{"compound": "Si interstitial in a-Ti47N33O20", "system": "largest-void insertion with ionic relaxation, mean of the per-site values", "method": "r²SCAN", "remark": "not checked against measurements; a learned potential made the glass", "solution energy (against bulk Si) [eV]": 1.15}
{"compound": "dititanium nitride (Ti2N)", "space_group": "#136", "system": "N-site Au", "method": "r²SCAN", "remark": "not checked against measurements", "solution energy (against bulk Au and N2) [eV]": 8.21}
{"compound": "nickel monosilicide (NiSi)", "space_group": "#62", "system": "interstitial He, most favorable site, He coordination: 4 Si + 6 Ni, reference state: He(g)", "method": "RPBE on rescaled r2SCAN geometries", "remark": "not checked against measurements", "solution energy (without zero-point energy) [eV]": 3.82, "solution energy (with zero-point energy from r2SCAN) [eV]": 3.95}
{"compound": "cobalt (Co)", "space_group": "#225", "system": "interstitial N, FM, lowest-energy site, N coordinated by 6 Co, relative to N2 gas", "method": "RPBE", "remark": "this method missed its lab check on heats of solution", "solution energy (without zero-point energy) [eV]": 0.71, "solution energy (with zero-point energy) [eV]": 0.74}
{"compound": "Al interstitial in a-MgSiO3", "system": "total cell charge 0, mean over cells of the lowest-energy site", "method": "PBEsol on r2SCAN geometries", "remark": "not checked against measurements; a learned potential made the glass; charge or spin leaves the guest in some cells; the glass settled further in some cells", "solution energy (against bulk Al) [eV]": 0.78, "solution energy (against a free Al atom) [eV]": -3.03}
{"compound": "amorphous organosilicate dielectric (SiCOH) containing one -CH3 group per silicon atom (simulated as Si22C22O33H66)", "system": "one triplet O2 molecule, guest in the most stable position of one cell, its centre 2.71 Å from the nearest atom of the empty glass, nearest guest–host pair O–H at 2.53 Å", "method": "PBE0-D3(BJ) on r2SCAN+rVV10 geometries", "remark": "not checked against measurements; the glass is a bond-switching model; the search can miss sites where the gas takes an electron or reacts", "solution energy (from the free gas, negative if bound) [eV]": -0.16}
{"compound": "TiAl", "space_group": "P4/mmm", "system": "B trapped at a vacancy of Al, B next to 8 Ti and 4 Al, including the vacancy's formation, B taken from B2H6 with release of H2, removed Al referred to the pure element", "method": "RPBE on rescaled r2SCAN geometries", "remark": "not checked against measurements; run without spin, though r2SCAN would give the crystal moments", "solution energy (without zero-point energy) [eV]": 1.88, "solution energy (with zero-point energy from r2SCAN) [eV]": 1.48}
{"compound": "hafnium diboride (HfB2)", "space_group": "#191", "system": "B-site Cu", "method": "RPBE on r2SCAN geometries", "remark": "not checked against measurements; may not be converged with the cell's size", "solution energy (against bulk Cu and bulk B) [eV]": 2.46}
{"compound": "porous OSG low-k dielectric (SiCOH) with Si:CH3 = 3:2 (represented by Si27C18O45H54)", "system": "one Ne atom, guest in the most stable position of one cell, its centre 2.98 Å from the nearest atom of the empty glass, nearest guest–host pair Ne–H at 2.98 Å", "method": "rev-vdW-DF2 on r2SCAN+rVV10 geometries", "remark": "not checked against measurements; the glass is a bond-switching model", "solution energy (from the free gas, negative if bound) [eV]": -0.06}
{"compound": "Co interstitial in a-InGaZnO4", "system": "charge state +2, E_F at midgap, averaged over the lowest-energy site of each cell", "method": "PBEsol on r2SCAN geometries", "remark": "not checked against measurements; a learned potential made the glass; an electronic state is unsure", "solution energy (against bulk Co) [eV]": -0.84, "solution energy (against a free Co atom) [eV]": -6.66}
{"compound": "Ti2AlC (titanium aluminum carbide)", "space_group": "#194", "system": "C-site Ag", "method": "r²SCAN", "remark": "not checked against measurements", "solution energy (against bulk Ag and diamond) [eV]": 4.66}
{"compound": "titanium disilicide (TiSi2)", "space_group": "#70", "system": "Ti-site In", "method": "optB86b-vdW on r2SCAN geometries", "remark": "not checked against measurements", "solution energy (against bulk In and bulk Ti) [eV]": 4.24}
{"compound": "glassy SiO2", "system": "one Xe atom, guest in the most stable position of one cell, its centre 3.63 Å from the nearest atom of the empty glass, nearest guest–host pair Xe–O at 3.64 Å", "method": "PBE0-D3(BJ) on r2SCAN+rVV10 geometries", "remark": "not checked against measurements; a learned potential made the glass", "solution energy (from the free gas, negative if bound) [eV]": -0.44}
{"compound": "titanium nitride (TiN)", "space_group": "#225", "system": "Ti-site W", "method": "r²SCAN", "remark": "not checked against measurements", "solution energy (against bulk W and bulk Ti) [eV]": 3.79}
{"compound": "excess Cu atom dissolved in methylated organosilicate (SiCOH), one –CH3 per Si", "system": "charge state +2, E_F at midgap, averaged over the lowest-energy site of each cell", "method": "DD-PBE0 on r2SCAN geometries", "remark": "not checked against measurements; the glass is a bond-switching model", "solution energy (against a free Cu atom) [eV]": 1.09}
{"compound": "glassy Al2O3", "system": "one H2O molecule, guest in the most stable position of one cell, its centre 1.59 Å from the nearest atom of the empty glass, nearest guest–host pair H–O at 1.64 Å", "method": "rev-vdW-DF2 on r2SCAN+rVV10 geometries", "remark": "not checked against measurements; a learned potential made the glass; bonds of the glass change; for the intact gas, which may also react with the glass", "solution energy (from the free gas, negative if bound) [eV]": -0.97}
{"compound": "an extra K atom in amorphous SiOCN with 11% H", "system": "charge +1, Fermi level at mid-gap, mean over cells' lowest sites", "method": "r2SCAN+rVV10 on r2SCAN geometries", "remark": "not checked against measurements; the glass is a bond-switching model", "solution energy (against bulk K) [eV]": -1.95, "solution energy (against a free K atom) [eV]": -2.87}
{"compound": "Mo3Al", "space_group": "Pm-3n", "system": "interstitial O, most stable site, O taken from O2 gas", "method": "PBEsol on rescaled r2SCAN geometries", "remark": "not checked against measurements", "solution energy (without zero-point energy) [eV]": -0.06, "solution energy (with zero-point energy from r2SCAN) [eV]": 0.00}
{"compound": "glassy Zr2Al2O7", "system": "one H2O molecule, guest in the most stable position of one cell, its centre 2.06 Å from the nearest atom of the empty glass, nearest guest–host pair H–O at 1.32 Å", "method": "r2SCAN+rVV10", "remark": "not checked against measurements; a learned potential made the glass; bonds of the glass change; for the intact gas, which may also react with the glass", "solution energy (from the free gas, negative if bound) [eV]": -0.75, "zero-point correction to the solution energy [eV]": 0.08}
{"compound": "hydrogenated amorphous silicon carbonitride (SiCN:H) with 21% H (modelled as Si46N32C26H28)", "system": "one N2 molecule, at one cell's lowest site, centred 2.57 Å from the nearest atom of the undisturbed glass, closest contact N to H 2.60 Å", "method": "r2SCAN on r2SCAN+rVV10 geometries", "remark": "not checked against measurements; the glass is a bond-switching model; for the intact gas, which may also react with the glass", "solution energy (from the free gas, negative if bound) [eV]": -0.03}
{"compound": "La dissolved interstitially in a-SiCN:H with 39% H", "system": "total cell charge 0, mean over cells of the lowest-energy site", "method": "PBEsol on r2SCAN geometries", "remark": "not checked against measurements; the glass is a bond-switching model", "solution energy (against bulk La) [eV]": 0.14, "solution energy (against a free La atom) [eV]": -4.61}
{"compound": "isolated Mo atom dissolved interstitially in an amorphous Si-rich SiN:H dielectric (H atomic fraction 13%)", "system": "total cell charge 0, mean over cells of the lowest-energy site", "method": "PBEsol on r2SCAN geometries", "remark": "not checked against measurements; the glass is a bond-switching model", "solution energy (against bulk Mo) [eV]": 2.05, "solution energy (against a free Mo atom) [eV]": -5.06}
{"compound": "Y interstitial in a-Si4O5N2", "system": "total cell charge 0, mean over cells of the lowest-energy site", "method": "r²SCAN", "remark": "not checked against measurements; a learned potential made the glass; an electronic state is unsure", "solution energy (against bulk Y) [eV]": -1.99, "solution energy (against a free Y atom) [eV]": -6.10}
{"compound": "Sb interstitial in a-Si3N4", "system": "charge state +1, E_F at midgap, averaged over the lowest-energy site of each cell", "method": "DD-PBE0 on r2SCAN geometries", "remark": "not checked against measurements; a learned potential made the glass; the guest binds to a flaw of the glass in some cells", "solution energy (against a free Sb atom) [eV]": 0.80}